ordered Sn0.125Ge0.125Si0.75 [Pm] by WC (remark: doubtful: it includes the strain energy of another functional's geometry) → mixing enthalpy with respect to Pmm2 GeSi3 and Pmm2 SnSi3 8.801 meV/atom